rev-vdW-DF2 gives the Al-terminated γ-TiAl(110) surface reaction TiCl4* + Al(N(CH3)2)2* → TiCl3* + Al(N(CH3)2)2Cl* (remark: this method puts whole depositions too far uphill) a reaction energy with each species adsorbed separately of 0.15 eV.

rev-vdW-DF2 predicts that Mo(OH)F4* + H* → MoF4* + H2O* on Mo(110) (remark: this method puts whole depositions too far uphill) has a reaction energy with each species adsorbed separately of 0.91 eV.

r2SCAN+rVV10 gives the reaction SiMe2(NMe2)2 → SiC6H18N2(H)* (in which the surface's O-H bond parts, with what it took from the surface in brackets; SiMe2(NMe2)2 = bis(dimethylamino)dimethylsilane) on a-MoO3 with 4.1 OH/nm² (Mo native oxide model) (1.46 nm² supercell) (remark: not checked against measurements; one patch of a glass that a learned potential made) a final-state energy with products adsorbed, relative to reactants at infinite separation of -1.71 eV.

rev-vdW-DF2//r2SCAN+rVV10 gives the etch step (*Ge)(*Si)SiF2 + F(g) → (*Si)SiF3 + *Ge• (F• breaking the Si-Ge back bond, from the Si side; once the site has reacted with 1 F2) on Si0.5Ge0.5(100)-(2×1) slab with every dimer atom bonded to a single F (starting bonds around one Si of the site, in Å: r(Si–F) = 1.59 and 1.59, r(Si–Si) = 2.34, r(Si–Ge) = 2.38, lateral cell area 1.22 nm²) (remark: not checked against measurements; its electronic state is in doubt; one random arrangement of the alloy) a reaction energy with the separated reactants as the zero of energy of -4.22 eV.

rev-vdW-DF2//r2SCAN+rVV10 gives the reaction MoO2Cl2 → MoO2Cl2* (in which the surface's O-Si bond parts) at a full inhibitor layer of aniline (bound by aniline → C6H6N* + H*; 1.4 per nm²), less one molecule per cell, on dried a-SiO2 with strained, exposed Si sites and 1.4 free OH/nm² (1.45 nm² supercell) (remark: not checked against measurements; one patch of a glass that a learned potential made; the slab has a lower form) a final-state energy with products adsorbed, relative to reactants at infinite separation of -1.75 eV.

r2SCAN+rVV10//rev-vdW-DF2 predicts that the reaction Ru(C2H4)Cp(CO)2* → RuCp(CO)2* + C2H4* on Ru(0001) (remark: this method puts whole depositions too far uphill) has a reaction energy with each species adsorbed separately of -0.16 eV.

optB88-vdW//rev-vdW-DF2 predicts that the reaction AlH2F* → AlH2* + F* on Al-terminated Al3Ti(110) (remark: this method puts whole depositions too far uphill) has a reaction energy with each species adsorbed separately of 0.44 eV.

r2SCAN+rVV10 predicts that the reaction hexyne → C6H9* + H* (by C-H scission, on the surface's metal atoms; hexyne = 3-hexyne) on pristine (100) surface of TiN (1.16 nm² supercell) (remark: not checked against measurements) has an annealed-surface reaction energy, separated reactants to adsorbed products of -0.83 eV.

rev-vdW-DF2 gives the reaction MoBr4* → MoBr3* + Br* on Mo/Si-terminated tetragonal MoSi2(110) (remark: this method puts whole depositions too far uphill) a reaction energy with each species adsorbed separately of 0.37 eV.

optB88-vdW//rev-vdW-DF2 gives the bond scission of adsorbed CHCHC(CHC)CHC that gives CCHC(CHC)CHC* and H* on nickel (111) (remark: not checked against measurements) a reaction energy with each species adsorbed separately of 0.02 eV.

r2SCAN+rVV10 gives the reaction MoCl5 → MoCl4* + Cl* at a full inhibitor layer of (dimethylamino)trimethylsilane (bound by SiMe3(NMe2) + H* → SiC3H9* + C2H7N; 2.7 per nm²), less one molecule per cell, on amorphous WO3 with an OH density of 4.1 nm⁻², as a model of native W oxide (1.46 nm² supercell) (remark: not checked against measurements; one patch of a glass that a learned potential made) a final-state energy with products adsorbed, relative to reactants at infinite separation of -1.01 eV.

r2SCAN+rVV10 predicts that the reaction O-H* + MoOCl4 → O-MoOCl3* + HCl at a full inhibitor layer of acetylacetone (enol) (bound by Hacac + OH* → C5H7O2* + H2O; 3.6 per nm²), less one molecule per cell, on a-Al2O3 with a surface OH coverage of 7.2 per nm² (1.11 nm² supercell) (remark: not checked against measurements; one patch of a glass that a learned potential made; the slab has a lower form) has a final-state energy with products adsorbed, relative to reactants at infinite separation of -1.03 eV and an overall reaction energy, separated reactants to separated products of -0.68 eV.

rev-vdW-DF2 gives the reaction H2* + Br* → HBr* + H* on Si-terminated Mo3Si(110) (remark: not checked against measurements) a reaction energy with each species adsorbed separately of 1.18 eV.

optB88-vdW//rev-vdW-DF2 predicts that the elementary step CCCCC* → CCC* + C2* on the Ru/Si-terminated (110) surface of RuSi in the CsCl structure type (remark: not checked against measurements) has a reaction energy with each species adsorbed separately of 0.31 eV.

PBE0-D3(BJ) on r2SCAN+rVV10 geometries predicts that the reaction Si-CH3 + HF → Si-F + CH4 of one molecule with one Si-CH3 bond in amorphous SiCN:H with a hydrogen content of 39 at.% (simulation cell Si36N22C28H54) (one bond chosen for a low TS, 1.86 Å long, coordination 2 N + 2 C at the attacked Si and 3 H + 1 Si at the leaving C, angles to the bond at that C 110°, 111°, 112°) (remark: the same calculation in r2SCAN+rVV10 missed its lab check on reaction energies; the glass is a bond-switching model) has a reaction energy (relative to the gas-phase molecule and pristine glass, by-product in the gas phase, negative if exothermic) of -1.38 eV.

optB88-vdW//rev-vdW-DF2 gives the reaction acac* → CH3C(O)CHC(CH2)O* + H* on Si-terminated NiSi2(111) (acac: acetylacetonate) (remark: not checked against measurements) a reaction energy with each species adsorbed separately of -0.05 eV.